{"compound": "tetragonal rubidium barium tantalum oxide (Rb2BaTa2O7)", "space_group": "No. 139", "method": "DFT-r2SCAN", "shear modulus [GPa]": 52, "Young's modulus [GPa]": 133}
{"compound": "monoclinic BiAlB2O6", "space_group": "No. 5", "method": "derived from HSE06, and from the study of self-trapping (r²SCAN, with the carrier's self-interaction removed), with any spin-orbit correction", "computed band gap, with any spin-orbit shift, less the depth of the self-trapped hole's level [eV]": 2.80}
{"compound": "monoclinic Ga10Ge2O19", "space_group": "No. 6", "method": "DFT-HSE06", "computed band gap [eV]": 3.8}
{"compound": "rhombohedral SrSiF6", "space_group": "No. 166", "method": "r²SCAN+U", "density [g/cm³]": 4.10, "energy above competing phases [meV/atom]": -106}